Calculated properties

We ran r2SCAN+rVV10 on InBiO4 [P2/c] and found that its computed band gap is 0.22 eV.